Computed values

Formula	System	Method	Remark	Formal charge state of the defect at the electrode's EF [e]	ΔN_Bader of the electrode due to the defect (positive for electrons gained)	Bader charge on La [e]	Nearest-neighbor distance of the La atom, to O [Å]
La at the Hf site in amorphous HfO2 and amorphous SiO2 between TiN(001) electrodes with 1.7 additional O per nm²	8.7 Å from the electrode's outer plane at interface 1 (with the amorphous HfO2) and 3.5 Å from the boundary between the oxides, in the amorphous HfO2, at a site bonded to 7 O, 8.6×10¹³ per cm²	DFT (r2SCAN)	one site in one model	-1	-0.42	2.11	2.310